DFT results

Nb5W5Mo2 [C2/m] by DFT-r2SCAN => ε″ (interband, 3 eV) 22, ε″ (interband, 5 eV) 23
hexagonal LaAl5 [#191] by DFT-r2SCAN => ε″ (interband, 3 eV) 16, ε″ (interband, 5 eV) 6.1
orthorhombic Pd5Zn2Sb [#42] by DFT-r2SCAN => ε″ (interband, 0.5 eV) 129, ε″ (interband, 0.75 eV) 76, ε″ (interband, 1 eV) 36, ε″ (interband, 1.25 eV) 28, ε″ (interband, 1.5 eV) 23, ε″ (interband, 2 eV) 17
MgMnCo2C [P4/mmm] by DFT-r2SCAN => ε″ (interband, 0.5 eV) 30, ε″ (interband, 0.75 eV) 27, ε″ (interband, 1 eV) 21, ε″ (interband, 1.25 eV) 22, ε″ (interband, 1.5 eV) 18, ε″ (interband, 2 eV) 19
tetragonal La2Pd4InSi3 [#115] by DFT-r2SCAN => ε″ (interband, 0.5 eV) 86, ε″ (interband, 0.75 eV) 39, ε″ (interband, 1 eV) 23, ε″ (interband, 1.25 eV) 17, ε″ (interband, 1.5 eV) 15, ε″ (interband, 2 eV) 13
rhombohedral NiAgZn2 [#166] by DFT-r2SCAN => ε″ (interband, 3 eV) 17, ε″ (interband, 5 eV) 5.2
rhombohedral SrCa2Pt7B2 [#166] by DFT-r2SCAN => ε″ (interband, 0.5 eV) 51, ε″ (interband, 0.75 eV) 45, ε″ (interband, 1 eV) 48, ε″ (interband, 1.25 eV) 45, ε″ (interband, 1.5 eV) 34, ε″ (interband, 2 eV) 17
monoclinic ScTe5 [#8] by r2SCAN+rVV10 => ε″ (interband, 0.5 eV) 8.0, ε″ (interband, 0.75 eV) 11, ε″ (interband, 1 eV) 9.7, ε″ (interband, 1.25 eV) 10, ε″ (interband, 1.5 eV) 13, ε″ (interband, 2 eV) 19
tetragonal Zn2SnTe4 [#111] by r2SCAN+rVV10 => ε″ (interband, 0.5 eV) 1.7, ε″ (interband, 0.75 eV) 1.6, ε″ (interband, 1 eV) 2.0, ε″ (interband, 1.25 eV) 2.2, ε″ (interband, 1.5 eV) 3.1, ε″ (interband, 2 eV) 4.0
orthorhombic VWMo6 [#65] by DFT-r2SCAN => ε″ (interband, 0.5 eV) 24, ε″ (interband, 0.75 eV) 22, ε″ (interband, 1 eV) 27, ε″ (interband, 1.25 eV) 31, ε″ (interband, 1.5 eV) 32, ε″ (interband, 2 eV) 27
tetragonal TiFe6Ge [#123] by DFT-r2SCAN => ε″ (interband, 0.5 eV) 52, ε″ (interband, 0.75 eV) 59, ε″ (interband, 1 eV) 54, ε″ (interband, 1.25 eV) 28, ε″ (interband, 1.5 eV) 26, ε″ (interband, 2 eV) 19
Ca2Cu4AgGa3 [P-4m2] by DFT-r2SCAN => ε″ (interband, 0.5 eV) 96, ε″ (interband, 0.75 eV) 47, ε″ (interband, 1 eV) 30, ε″ (interband, 1.25 eV) 29, ε″ (interband, 1.5 eV) 18, ε″ (interband, 2 eV) 8.4
LaRhIn2 [Cmcm] by DFT-r2SCAN => ε″ (interband, 0.5 eV) 42, ε″ (interband, 0.75 eV) 32, ε″ (interband, 1 eV) 19, ε″ (interband, 1.25 eV) 17, ε″ (interband, 1.5 eV) 17, ε″ (interband, 2 eV) 22
orthorhombic Pt2AgIn [#65] by DFT-r2SCAN => ε″ (interband, 3 eV) 12, ε″ (interband, 5 eV) 6.5
monoclinic La3RuCu [#12] by DFT-r2SCAN => ε″ (interband, 3 eV) 14, ε″ (interband, 5 eV) 6.6
rhombohedral Ba3Te2 [#166] by r2SCAN+rVV10 => ε″ (interband, 3 eV) 3.5, ε″ (interband, 5 eV) 5.6
hexagonal ThCu2In [#194] by DFT-r2SCAN => ε″ (interband, 3 eV) 12, ε″ (interband, 5 eV) 9.4
tetragonal Ca2RuRhSi2 [#115] by DFT-r2SCAN => ε″ (interband, 0.5 eV) 3.2, ε″ (interband, 0.75 eV) 4.2, ε″ (interband, 1 eV) 30, ε″ (interband, 1.25 eV) 29, ε″ (interband, 1.5 eV) 19, ε″ (interband, 2 eV) 14
monoclinic Ca2NiZn2 [#12] by DFT-r2SCAN => ε″ (interband, 0.5 eV) 77, ε″ (interband, 0.75 eV) 48, ε″ (interband, 1 eV) 33, ε″ (interband, 1.25 eV) 23, ε″ (interband, 1.5 eV) 18, ε″ (interband, 2 eV) 13
tetragonal HfAuGa2 [#123] by DFT-r2SCAN => ε″ (interband, 0.5 eV) 33, ε″ (interband, 0.75 eV) 32, ε″ (interband, 1 eV) 25, ε″ (interband, 1.25 eV) 22, ε″ (interband, 1.5 eV) 24, ε″ (interband, 2 eV) 22
hexagonal Zr4ZnC2Sb [#187] by DFT-r2SCAN => ε″ (interband, 0.5 eV) 96, ε″ (interband, 0.75 eV) 43, ε″ (interband, 1 eV) 35, ε″ (interband, 1.25 eV) 26, ε″ (interband, 1.5 eV) 20, ε″ (interband, 2 eV) 12
tetragonal La2Ir3PdGa4 [#115] by DFT-r2SCAN => ε″ (interband, 0.5 eV) 77, ε″ (interband, 0.75 eV) 56, ε″ (interband, 1 eV) 36, ε″ (interband, 1.25 eV) 25, ε″ (interband, 1.5 eV) 22, ε″ (interband, 2 eV) 16
Sr2CaAl2Sb4 [C2/m] by r2SCAN+rVV10 => ε″ (interband, 3 eV) 17, ε″ (interband, 5 eV) 11
tetragonal LaMg8Al4 [#139] by DFT-r2SCAN => ε″ (interband, 0.5 eV) 86, ε″ (interband, 0.75 eV) 77, ε″ (interband, 1 eV) 54, ε″ (interband, 1.25 eV) 49, ε″ (interband, 1.5 eV) 41, ε″ (interband, 2 eV) 26
MgScSe2 [P-3m1] by DFT-r2SCAN => ε″ (interband, 3 eV) 0.69, ε″ (interband, 5 eV) 8.8
trigonal Nb10Ge6N [#162] by DFT-r2SCAN => ε″ (interband, 0.5 eV) 87, ε″ (interband, 0.75 eV) 55, ε″ (interband, 1 eV) 45, ε″ (interband, 1.25 eV) 30, ε″ (interband, 1.5 eV) 28, ε″ (interband, 2 eV) 23
La3Ni2Rh2As4 [P-3m1] by DFT-r2SCAN => ε″ (interband, 0.5 eV) 22, ε″ (interband, 0.75 eV) 33, ε″ (interband, 1 eV) 23, ε″ (interband, 1.25 eV) 18, ε″ (interband, 1.5 eV) 16, ε″ (interband, 2 eV) 14
Sr2Au6Al3 [R-3c] by DFT-r2SCAN => ε″ (interband, 3 eV) 9.4, ε″ (interband, 5 eV) 5.1
rhombohedral YAu2Ga [#166] by DFT-r2SCAN => ε″ (interband, 0.5 eV) 69, ε″ (interband, 0.75 eV) 60, ε″ (interband, 1 eV) 32, ε″ (interband, 1.25 eV) 21, ε″ (interband, 1.5 eV) 16, ε″ (interband, 2 eV) 7.3
trigonal Cs3Pb2Cl9 [#164] by r2SCAN+rVV10 => ε″ (interband, 0.5 eV) 17, ε″ (interband, 0.75 eV) 5.1, ε″ (interband, 1 eV) 2.5, ε″ (interband, 1.25 eV) 2.3, ε″ (interband, 1.5 eV) 0.86, ε″ (interband, 2 eV) 1.4
HoIr2Si2 [I4/mmm] by DFT-r2SCAN => ε″ (interband, 3 eV) 12, ε″ (interband, 5 eV) 8.8
monoclinic Zr2Te [#12] by DFT-r2SCAN => ε″ (interband, 3 eV) 16, ε″ (interband, 5 eV) 8.8